Within r²SCAN+rVV10, a Si dangling bond (backed by two O and one Si) near the interface of SiO2 on Si(111) (1.4 Å into the amorphous SiO2 from interface 1, total charge 0, reaction: Si• + NH3 → Si-NH2 + H) (remark: one path at one site in one model; the bonds that change differ from those named; the released atom ends up bonded, not free; only one step of a longer route, starting from an intermediate; not checked against measurements) is found to have a transition-state energy relative to the isolated neutral dangling bond and gas-phase NH3 of -0.77 eV.